First-principles data

* amorphous ternary oxide containing indium and gallium in a mole ratio of 1 to 5, O atom (bonded to 3 Ga at 1.83 to 2.05 Å), melt-quench model no. 2, without defects: LAK on r2SCAN geometries (remark: such values missed their lab check; a learned potential made the glass) nuclear quadrupole coupling constant C_Q of ¹⁷O 5.39 MHz
* amorphous phase of In-Ga-Zn-O with 1:4:1 cation stoichiometry, O atom (bonded to 3 Ga and 1 Zn; 2.79 Å from the defect) at an O vacancy (charge 0; the missing O was bonded to 1 In and 2 Ga; nearest metals In at 1.1 Å, Ga at 1.5 Å, Ga at 3.2 Å, Ga at 3.3 Å and Ga at 3.4 Å): r2SCAN (remark: such values missed their lab check; a learned potential made the glass; includes a lasting rearrangement of the glass) nuclear quadrupole coupling constant C_Q of ¹⁷O 3.23 MHz, EFG tensor asymmetry 0.80
* amorphous phase of In-Ga-Zn-O with 1:1:2 cation stoichiometry, O atom (bonded to 1 In and 3 Zn; to 1 In and 2 Zn without the defect; 2.76 Å from the defect) at interstitial H (charge -1; as a hydroxyl; nearest metals Zn at 2.4 Å, Zn at 2.4 Å, Zn at 2.5 Å, Ga at 2.8 Å and In at 3.0 Å): LAK on r2SCAN geometries (remark: such values missed their lab check; a learned potential made the glass; it may ionize in a larger cell; metals trap two of the electrons, and in HSE06 such forms are almost never as stable as charge +1) nuclear quadrupole coupling constant C_Q of ¹⁷O 3.77 MHz
* low-density amorphous InGaZnO<sub>4</sub> (5.24 g/cm³), O atom (bonded to 1 In, 1 Ga and 1 Zn; 2.68 Å from the defect) at an O vacancy holding two H (charge +2; as one H on metal and a hydroxyl; the missing O was bonded to 2 Ga and 2 Zn; nearest metals Ga at 1.8 Å, Ga at 1.9 Å, Zn at 2.6 Å, Zn at 3.4 Å and Zn at 3.6 Å): HSE06 on r2SCAN geometries (remark: such values missed their lab check; a learned potential made the glass; includes a lasting rearrangement of the glass) nuclear quadrupole coupling constant C_Q of ¹⁷O 5.79 MHz
* amorphous phase of In-Ga-Zn-O with 10:1:1 cation stoichiometry, O atom (bonded to 3 In; 2.95 Å from the defect) at an O vacancy (charge 0; the missing O was bonded to 3 In; nearest metals In at 1.4 Å, In at 2.1 Å, In at 2.2 Å, In at 3.2 Å and In at 3.6 Å): LAK on r2SCAN geometries (remark: such values missed their lab check; a learned potential made the glass) nuclear quadrupole coupling constant C_Q of ¹⁷O 5.18 MHz
* amorphous In-Zn oxide (In:Zn = 1:1), O atom (bonded to 2 In and 2 Zn; 3.74 Å from the defect) at an O vacancy (charge +2; the missing O was bonded to 3 In; nearest metals In at 1.9 Å, In at 2.1 Å, In at 2.6 Å, Zn at 2.9 Å and Zn at 3.3 Å): LAK on r2SCAN geometries (remark: such values missed their lab check; a learned potential made the glass) nuclear quadrupole coupling constant C_Q of ¹⁷O -1.51 MHz
* amorphous ternary oxide containing indium and zinc in a mole ratio of 2 to 1, O atom (of a hydroxyl; neighbours Zn at 2.08 Å (which has 5 O), In at 2.24 Å (5 O), Zn at 2.26 Å (5 O); H at 0.980 Å; 0.98 Å from the defect) at interstitial H (charge -1; as a hydroxyl; nearest metals Zn at 2.5 Å, Zn at 2.6 Å, In at 2.6 Å, In at 2.6 Å and In at 2.8 Å): LAK on r2SCAN geometries (remark: such values missed their lab check; a learned potential made the glass; it may ionize in a larger cell; metals trap two of the electrons, and in HSE06 such forms are almost never as stable as charge +1; includes a lasting rearrangement of the glass) nuclear quadrupole coupling constant C_Q of ¹⁷O -5.20 MHz, EFG tensor asymmetry 0.44
* amorphous phase of In-Ga-Zn-O with 3:1:2 cation stoichiometry, O atom (bonded to 1 Ga and 3 Zn at 1.95 to 2.07 Å), melt-quench model no. 7, without defects: r2SCAN with semicore states (remark: such values missed their lab check; a learned potential made the glass) nuclear quadrupole coupling constant C_Q of ¹⁷O -3.15 MHz
* amorphous In-Ga-Zn oxide (In:Ga:Zn = 1:3:2), O atom (bonded to 2 In and 1 Ga at 1.87 to 2.07 Å), defect-free, quenched sample 7: HSE06 on r2SCAN geometries (remark: such values missed their lab check; a learned potential made the glass) nuclear quadrupole coupling constant C_Q of ¹⁷O 5.57 MHz
* amorphous ternary oxide containing indium and gallium in a mole ratio of 1 to 1, O atom (bonded to 3 In at 2.07 to 2.08 Å), melt-quench model no. 2, without defects: LAK on r2SCAN geometries (remark: such values missed their lab check; a learned potential made the glass) nuclear quadrupole coupling constant C_Q of ¹⁷O 4.96 MHz
* amorphous phase of In-Ga-Zn-O with 4:2:3 cation stoichiometry, O atom (bonded to 1 Ga and 3 Zn; 3.22 Å from the defect) at an O vacancy (charge 0; the missing O was bonded to 1 In, 1 Ga and 1 Zn; nearest metals Ga at 1.5 Å, Zn at 1.6 Å, In at 2.1 Å, In at 3.2 Å and In at 3.4 Å): HSE06 on r2SCAN geometries (remark: such values missed their lab check; a learned potential made the glass; the sign means little, as η is near 1) nuclear quadrupole coupling constant C_Q of ¹⁷O 3.30 MHz
* amorphous phase of In-Ga-Zn-O with 5:1:6 cation stoichiometry, O atom (bonded to 1 Ga and 2 Zn; 3.41 Å from the defect) at an O vacancy holding one H (charge -1; as H on metal; the missing O was bonded to 4 In; nearest metals In at 1.7 Å, In at 2.2 Å, In at 2.3 Å, In at 2.6 Å and In at 3.7 Å): HSE06 on r2SCAN geometries (remark: such values missed their lab check; a learned potential made the glass; it may ionize in a larger cell; metals trap two of the electrons, and in HSE06 such forms are almost never as stable as charge +1) nuclear quadrupole coupling constant C_Q of ¹⁷O 4.12 MHz